Relaxed structures from a DFT study of Nb on Si's site at the Si core of the 30° Shockley partial in SiC (F-43m)

They can include metastable forms and reference structures, such as a clean host or a free molecule. Learned potentials proposed many of the starting structures, and made any amorphous part.

The defect in the dipole's cell (C288NbSi287, net moment 1 μB), relaxed in r2SCAN:
576
Lattice="16.4965 -15.1155 0.7512 15.6266 15.1155 -0.6638 0 0 12.3218" pbc="T T T"
C 9.608 7.229 -0.272
Si 20.339 5.349 -0.162
C 20.32 7.228 -0.171
Si 11.405 7.852 -0.188
Si 22.089 7.871 -0.233
C 11.424 9.746 -0.168
C 16.848 2.196 -0.052
Si 13.27 2.825 -0.089
Si 18.61 2.829 -0.075
C 13.222 4.71 -0.14
C 18.57 4.714 -0.12
Si 15.002 5.337 -0.119
C 14.986 7.224 -0.131
Si 16.766 7.85 -0.126
C 16.771 9.736 -0.103
Si 13.22 10.369 -0.107
Si 18.548 10.362 -0.123
C 18.569 12.248 -0.072
Si 11.666 0.301 0.042
Si 16.933 0.31 0.035
C 13.269 12.26 -0.038
Si 15.069 12.897 -0.019
C 9.973 -0.361 0.115
Si 9.987 -2.25 0.228
Si 20.634 -2.189 0.184
C 22.52 -5.335 0.319
C 24.325 -2.764 0.335
C 6.46 -5.383 0.45
Si 8.251 -4.812 0.365
Si 24.316 -4.685 0.388
C 8.272 -2.992 0.359
Si 4.705 -2.232 0.546
Si 26.156 -2.186 0.652
C 4.735 -0.336 0.657
Si 3.049 0.319 0.743
C 31.686 -0.322 0.842
Si 29.933 0.317 0.892
C 3.239 2.211 0.912
C 26.321 -0.302 0.955
C 24.86 2.269 1.015
Si 5.059 2.821 0.974
Si 26.578 2.89 1.075
C 5.099 4.713 1.058
C 26.554 4.765 1.158
Si 6.904 5.318 1.19
Si 8.708 7.87 1.242
C 7.368 -0.5 1.258
C 8.784 2.146 1.317
C 10.524 4.702 1.33
Si 22.991 5.403 1.286
C 22.981 7.272 1.283
Si 10.564 2.81 1.385
Si 21.26 2.848 1.412
C 15.902 4.71 1.43
C 21.235 4.73 1.372
Si 12.313 5.333 1.383
Si 17.676 5.338 1.42
C 12.304 7.225 1.366
C 17.657 7.223 1.409
Si 14.092 7.851 1.406
Si 19.432 7.851 1.381
C 14.106 9.741 1.432
C 19.43 9.732 1.399
Si 15.892 10.369 1.448
C 23.097 -0.319 1.501
Si 24.739 0.523 1.539
C 14.178 2.195 1.475
C 19.505 2.2 1.467
Si 15.948 2.825 1.477
C 15.934 12.259 1.508
Si 17.721 12.895 1.496
C 12.523 -0.324 1.62
C 17.84 -0.321 1.587
Si 9 0.27 1.571
Si 14.277 0.31 1.584
Si 19.596 0.314 1.558
C 14.405 -12.902 1.687
Si 16.19 -12.272 1.669
C 16.234 -10.382 1.728
Si 18.02 -9.755 1.741
Si 16.219 -4.72 1.738
C 16.17 -2.835 1.689
Si 12.608 -2.208 1.706
Si 17.939 -2.207 1.687
Si 12.698 -9.733 1.772
C 12.695 -7.853 1.793
C 18.032 -7.865 1.764
Si 14.468 -7.23 1.763
Si 19.82 -7.24 1.8
C 19.81 -5.35 1.782
C 14.446 -5.346 1.752
Si 10.888 -4.731 1.815
Si 21.597 -4.717 1.831
C 10.854 -2.85 1.78
C 21.556 -2.829 1.768
Si 7.358 -2.301 1.84
Si 23.334 -2.17 1.787
C 23.416 -7.887 1.92
Si 9.137 -7.241 1.893
C 9.125 -5.373 1.907
C 25.22 -5.334 1.965
Si 5.575 -4.761 2.007
C 5.588 -2.889 2.036
Si 27.027 -4.733 2.112
Si 5.798 0.275 2.113
C 27.067 -2.842 2.188
Si 28.885 -2.219 2.261
C 2.191 -0.326 2.276
Si 0.444 0.315 2.325
C 29.031 -0.321 2.412
Si 27.299 0.321 2.498
C 5.989 2.154 2.504
C 27.367 2.225 2.636
Si 25.679 5.411 2.727
Si 7.816 2.745 2.781
Nb 23.994 2.821 2.794
C 7.813 4.664 2.767
C 23.892 4.907 2.811
Si 9.606 5.32 2.842
C 9.608 7.227 2.809
C 13.218 4.707 2.941
Si 20.341 5.349 2.918
C 14.987 7.223 2.95
C 20.324 7.23 2.909
Si 11.404 7.853 2.893
Si 22.095 7.87 2.85
C 11.421 9.749 2.914
C 11.481 2.184 2.968
C 16.851 2.196 3.028
C 22.036 2.156 2.981
Si 13.264 2.819 2.993
Si 18.614 2.828 3.008
C 18.573 4.713 2.96
Si 15.001 5.335 2.962
Si 16.769 7.851 2.954
C 16.777 9.74 2.976
Si 13.217 10.37 2.974
Si 18.558 10.367 2.957
C 13.26 12.263 3.045
C 18.6 12.259 3.006
C 15.188 -0.321 3.13
C 20.463 -0.345 3.127
Si 11.583 0.303 3.134
Si 16.941 0.31 3.113
Si 22.194 0.3 3.051
Si 15.058 12.897 3.063
C 17.062 -12.904 3.198
Si 13.532 -12.263 3.247
Si 18.858 -12.275 3.211
C 13.511 -2.837 3.245
Si 15.27 -2.205 3.217
C 9.789 -0.342 3.216
C 13.569 -10.375 3.3
C 18.907 -10.384 3.282
Si 20.703 -9.764 3.338
Si 15.349 -9.749 3.278
C 15.355 -7.862 3.3
Si 11.812 -7.223 3.346
Si 17.135 -7.237 3.301
C 17.117 -5.352 3.288
C 11.791 -5.349 3.339
Si 13.554 -4.719 3.293
Si 18.897 -4.728 3.305
C 18.844 -2.847 3.252
Si 9.943 -2.218 3.313
Si 20.616 -2.215 3.27
C 20.721 -7.867 3.355
C 10.05 -7.844 3.405
Si 22.516 -7.242 3.432
C 22.521 -5.334 3.4
C 24.328 -2.757 3.412
C 6.455 -5.37 3.533
Si 8.217 -4.733 3.451
Si 24.317 -4.684 3.468
C 8.178 -2.815 3.451
Si 4.768 -2.241 3.622
Si 26.177 -2.196 3.726
C 4.948 -0.348 3.713
Si 3.148 0.304 3.805
C 31.656 -0.323 3.927
C 26.407 -0.324 4.026
Si 29.909 0.317 3.984
Si 24.762 0.519 4.004
C 3.263 2.198 3.986
Si 5.074 2.81 4.047
C 5.105 4.708 4.131
Si 26.567 2.903 4.242
C 26.553 4.77 4.251
Si 6.907 5.318 4.267
Si 8.708 7.871 4.322
C 8.75 2.127 4.417
C 10.517 4.692 4.412
Si 22.988 5.397 4.372
C 12.302 7.221 4.446
C 22.979 7.267 4.381
C 24.843 2.267 4.549
Si 10.551 2.796 4.473
Si 21.232 2.845 4.507
C 15.902 4.709 4.509
C 21.23 4.729 4.45
Si 12.31 5.328 4.464
Si 17.676 5.338 4.5
C 17.657 7.222 4.489
Si 14.092 7.849 4.486
Si 19.431 7.849 4.46
C 14.106 9.74 4.511
C 19.427 9.729 4.483
Si 15.893 10.368 4.525
C 23.183 -0.292 4.6
Si 14.281 0.308 4.646
Si 19.577 0.311 4.647
C 14.179 2.194 4.553
C 19.484 2.198 4.567
Si 15.948 2.824 4.556
C 15.936 12.259 4.582
Si 17.723 12.895 4.567
Si 16.184 -12.27 4.749
C 12.53 -0.327 4.668
C 17.828 -0.324 4.672
C 14.396 -12.901 4.768
C 16.23 -10.38 4.809
Si 18.017 -9.752 4.822
C 18.032 -7.863 4.845
Si 14.467 -7.23 4.846
C 14.445 -5.347 4.835
Si 16.218 -4.721 4.821
C 10.855 -2.856 4.835
C 16.167 -2.837 4.773
C 21.568 -2.82 4.848
Si 12.608 -2.212 4.773
Si 17.934 -2.208 4.768
Si 8.928 0.262 4.823
Si 12.699 -9.731 4.859
C 12.694 -7.853 4.878
Si 19.82 -7.238 4.882
C 19.812 -5.346 4.863
Si 10.889 -4.735 4.881
Si 21.601 -4.711 4.912
Si 23.357 -2.154 4.878
C 23.416 -7.887 4.999
Si 9.136 -7.246 4.954
C 9.125 -5.379 4.953
C 25.218 -5.332 5.047
Si 5.572 -4.766 5.099
C 5.576 -2.899 5.148
Si 7.336 -2.295 5.101
Si 27.024 -4.729 5.198
C 27.06 -2.834 5.279
Si 28.877 -2.212 5.348
C 2.203 -0.323 5.319
Si 0.452 0.315 5.38
Si 5.721 0.292 5.366
C 29.002 -0.316 5.512
Si 27.247 0.338 5.597
C 5.957 2.179 5.603
C 7.34 -0.488 5.681
C 27.406 2.23 5.742
C 7.808 4.673 5.849
Si 25.652 5.39 5.812
Si 7.798 2.76 5.872
C 23.874 4.786 5.897
Si 9.605 5.322 5.923
C 9.608 7.229 5.889
Si 22.088 7.868 5.933
C 11.498 2.186 6.046
C 22.145 2.225 6.035
Si 23.873 2.919 5.963
C 13.222 4.71 6.021
C 18.568 4.713 6.042
Si 15.002 5.336 6.042
Si 20.336 5.349 5.998
C 14.986 7.223 6.03
C 20.319 7.228 5.99
Si 16.766 7.85 6.033
Si 11.405 7.853 5.973
C 11.424 9.748 5.993
Si 18.548 10.362 6.037
Si 22.248 0.341 6.111
C 16.841 2.195 6.114
Si 13.27 2.824 6.072
Si 18.601 2.828 6.094
C 16.771 9.736 6.057
Si 13.22 10.37 6.053
C 18.569 12.247 6.088
C 13.268 12.262 6.121
Si 15.069 12.897 6.141
C 15.17 -0.321 6.214
C 20.496 -0.308 6.188
Si 11.666 0.3 6.203
Si 16.93 0.309 6.196
C 17.066 -12.904 6.271
Si 13.546 -12.263 6.338
Si 18.863 -12.276 6.285
C 13.498 -2.836 6.327
C 18.854 -2.833 6.33
Si 15.262 -2.206 6.299
Si 20.629 -2.191 6.343
C 9.973 -0.362 6.276
C 13.573 -10.374 6.383
C 18.909 -10.385 6.357
Si 20.705 -9.768 6.415
Si 15.351 -9.747 6.361
C 15.357 -7.861 6.382
C 20.722 -7.87 6.435
Si 11.797 -7.23 6.428
Si 17.137 -7.234 6.382
C 11.775 -5.35 6.421
C 17.121 -5.347 6.369
Si 13.546 -4.72 6.374
Si 18.902 -4.72 6.385
Si 9.987 -2.251 6.389
C 10.022 -7.852 6.488
Si 22.516 -7.243 6.512
C 22.519 -5.335 6.481
Si 8.251 -4.813 6.525
C 8.272 -2.993 6.52
C 24.319 -2.763 6.497
C 6.46 -5.385 6.614
Si 24.314 -4.684 6.551
Si 4.706 -2.232 6.707
Si 26.148 -2.174 6.812
C 4.736 -0.336 6.817
Si 3.05 0.319 6.903
C 31.684 -0.322 7.001
C 26.301 -0.281 7.108
Si 29.931 0.317 7.052
C 3.24 2.211 7.072
Si 5.06 2.821 7.134
C 5.1 4.714 7.219
Si 26.525 2.897 7.3
C 26.545 4.767 7.327
C 7.368 -0.5 7.419
Si 6.905 5.319 7.351
Si 8.709 7.872 7.403
C 8.785 2.146 7.478
C 24.752 2.355 7.453
Si 10.564 2.809 7.546
C 10.525 4.702 7.49
C 21.23 4.732 7.531
Si 12.313 5.334 7.544
Si 22.986 5.401 7.45
C 12.304 7.225 7.527
C 22.979 7.265 7.456
Si 19.43 7.852 7.541
C 14.175 2.194 7.637
C 19.505 2.205 7.636
Si 15.944 2.825 7.64
Si 21.257 2.848 7.576
C 15.9 4.71 7.591
Si 17.674 5.34 7.581
C 17.656 7.224 7.57
Si 14.092 7.851 7.567
C 14.106 9.741 7.592
C 19.429 9.732 7.56
Si 15.893 10.368 7.608
C 17.841 -0.319 7.748
C 23.085 -0.308 7.655
Si 9 0.27 7.732
Si 14.276 0.309 7.746
Si 19.595 0.32 7.718
C 15.934 12.259 7.668
Si 17.721 12.894 7.656
Si 16.195 -12.272 7.83
Si 17.94 -2.204 7.847
C 12.522 -0.325 7.781
Si 24.725 0.53 7.755
C 14.415 -12.903 7.851
C 16.235 -10.381 7.89
Si 18.021 -9.754 7.902
Si 12.692 -9.735 7.937
C 18.033 -7.864 7.926
Si 14.465 -7.231 7.925
C 14.445 -5.347 7.913
C 19.811 -5.347 7.943
Si 16.219 -4.719 7.9
C 10.853 -2.852 7.941
C 16.171 -2.835 7.851
C 21.556 -2.823 7.928
Si 12.607 -2.21 7.867
Si 23.332 -2.158 7.949
C 12.691 -7.855 7.956
Si 19.821 -7.238 7.962
Si 10.886 -4.734 7.976
Si 21.598 -4.712 7.992
Si 7.358 -2.302 8.001
C 23.416 -7.886 8.081
Si 9.133 -7.244 8.055
C 9.123 -5.377 8.068
C 25.22 -5.331 8.127
Si 5.574 -4.759 8.168
C 5.588 -2.889 8.197
Si 27.026 -4.726 8.272
C 27.066 -2.832 8.347
Si 5.798 0.275 8.274
Si 28.885 -2.216 8.421
C 2.192 -0.326 8.435
Si 0.446 0.315 8.484
C 29.033 -0.322 8.571
Si 27.301 0.326 8.659
C 5.99 2.155 8.665
C 27.391 2.225 8.797
Si 7.817 2.745 8.941
C 7.814 4.664 8.928
Si 25.659 5.39 8.89
Si 23.883 2.963 8.981
C 23.871 4.813 8.975
Si 9.607 5.32 9.003
C 9.609 7.228 8.97
Si 22.09 7.875 9.012
C 11.48 2.184 9.129
C 22.158 2.23 9.11
C 13.218 4.707 9.102
C 18.57 4.716 9.121
Si 15.001 5.336 9.123
Si 20.338 5.353 9.078
C 14.986 7.224 9.11
C 20.321 7.233 9.07
Si 11.404 7.854 9.053
Si 16.768 7.852 9.115
C 16.777 9.74 9.137
C 11.421 9.751 9.073
Si 13.217 10.37 9.134
Si 18.557 10.368 9.118
Si 22.222 0.336 9.207
C 16.851 2.197 9.191
Si 13.262 2.819 9.155
Si 18.612 2.832 9.168
C 13.262 12.263 9.204
C 18.6 12.259 9.167
Si 15.06 12.896 9.223
C 15.189 -0.321 9.291
C 20.485 -0.309 9.286
Si 11.583 0.302 9.295
Si 16.942 0.312 9.275
C 17.07 -12.904 9.357
Si 13.54 -12.265 9.406
Si 18.862 -12.274 9.371
C 18.909 -10.383 9.443
Si 15.35 -9.748 9.439
C 17.121 -5.346 9.449
C 13.51 -2.84 9.407
C 18.854 -2.832 9.412
Si 15.27 -2.206 9.379
Si 20.628 -2.193 9.429
C 9.789 -0.342 9.377
C 13.571 -10.375 9.46
Si 20.704 -9.762 9.499
C 15.356 -7.86 9.461
C 20.723 -7.865 9.516
Si 11.802 -7.233 9.508
Si 17.137 -7.233 9.462
C 11.785 -5.356 9.501
Si 13.552 -4.722 9.454
Si 18.902 -4.719 9.466
Si 9.943 -2.218 9.474
C 10.031 -7.862 9.568
Si 22.518 -7.239 9.593
C 22.523 -5.329 9.56
Si 8.216 -4.733 9.612
Si 24.318 -4.677 9.629
C 8.178 -2.816 9.612
C 24.332 -2.748 9.573
C 6.453 -5.368 9.694
Si 4.767 -2.24 9.783
Si 26.18 -2.184 9.89
C 4.947 -0.347 9.874
Si 3.148 0.304 9.966
C 31.66 -0.324 10.087
Si 29.914 0.318 10.142
Si 24.777 0.53 10.111
C 3.263 2.199 10.147
C 26.424 -0.315 10.204
Si 5.075 2.81 10.208
C 5.106 4.709 10.291
Si 26.546 2.904 10.363
C 26.554 4.773 10.405
Si 6.907 5.318 10.427
C 24.788 2.351 10.454
Si 22.987 5.404 10.532
C 22.979 7.267 10.533
Si 8.709 7.872 10.482
C 8.75 2.127 10.578
Si 10.55 2.796 10.634
C 10.517 4.692 10.573
C 21.23 4.734 10.61
Si 12.31 5.329 10.625
C 12.302 7.222 10.606
Si 14.091 7.849 10.647
Si 19.43 7.85 10.622
C 19.427 9.73 10.644
C 14.179 2.195 10.714
C 19.507 2.206 10.713
Si 15.948 2.825 10.717
Si 21.259 2.851 10.652
C 15.902 4.71 10.671
Si 17.675 5.339 10.661
C 17.656 7.223 10.651
C 14.106 9.74 10.672
Si 15.893 10.368 10.687
C 15.936 12.259 10.743
Si 17.723 12.896 10.728
C 12.53 -0.327 10.829
C 17.837 -0.318 10.834
C 23.201 -0.269 10.763
Si 14.281 0.309 10.807
Si 19.588 0.321 10.809
C 14.414 -12.902 10.921
Si 16.193 -12.27 10.906
C 16.171 -2.834 10.934
Si 12.608 -2.212 10.934
Si 17.939 -2.203 10.93
C 16.234 -10.379 10.969
Si 12.697 -9.732 11.017
Si 18.02 -9.75 10.982
C 12.693 -7.853 11.038
C 18.034 -7.86 11.005
Si 14.467 -7.229 11.007
Si 19.822 -7.234 11.042
C 14.446 -5.346 10.996
C 19.816 -5.341 11.024
Si 10.888 -4.736 11.043
Si 16.22 -4.719 10.982
C 10.854 -2.856 10.996
C 21.575 -2.808 11.008
Si 23.364 -2.139 11.036
Si 8.927 0.262 10.984
Si 9.134 -7.246 11.116
C 9.124 -5.38 11.114
Si 21.605 -4.704 11.072
C 23.417 -7.887 11.159
C 25.22 -5.331 11.206
Si 5.57 -4.763 11.26
C 5.575 -2.897 11.309
Si 7.335 -2.294 11.262
Si 27.025 -4.729 11.357
C 27.064 -2.836 11.439
Si 28.882 -2.212 11.509
C 2.204 -0.323 11.481
Si 0.453 0.315 11.541
Si 5.72 0.292 11.527
C 29.015 -0.319 11.674
C 7.34 -0.488 11.842
Si 27.263 0.334 11.755
C 5.957 2.179 11.764
C 27.423 2.227 11.853
Si 7.797 2.76 12.033
Si 23.892 2.917 11.977
C 7.808 4.672 12.01
C 23.878 4.787 12.043
Si 25.657 5.391 11.966
Si 9.604 5.322 12.084
C 11.498 2.186 12.207
C 22.162 2.23 12.185
Si 22.26 0.345 12.271
C 17.067 -12.904 12.433
Si 18.863 -12.275 12.447
C 15.172 -0.32 12.374
C 20.506 -0.304 12.352
Si 13.555 -12.264 12.477
C 13.576 -10.374 12.539
C 18.909 -10.384 12.518
Si 15.353 -9.747 12.519
C 15.359 -7.86 12.541
Si 17.139 -7.233 12.542
C 17.123 -5.346 12.529
Si 13.547 -4.719 12.535
Si 18.904 -4.718 12.546
C 13.499 -2.835 12.487
C 18.858 -2.83 12.491
Si 15.263 -2.205 12.459
Si 20.705 -9.767 12.576
C 10.024 -7.85 12.648
C 20.723 -7.869 12.595
Si 11.799 -7.229 12.589
C 11.776 -5.349 12.582
Si 22.517 -7.243 12.672
